Crystal, Space group, Case, Theory, Result
lanthanum dihydride, "Fm-3m, cubic", on the lattice of LuH2, GGA-PBEsol, average DOS within approximately ±0.2 eV of the Fermi level 0.219 states/eV per atom; mean Fermi speed 7.271 10⁵ m/s
InN, F-43m, +3% uniaxial strain along [110], GGA-PBE, minimum optical phonon frequency ω_min at the Γ point (imaginary modes negative) 418.7 cm-1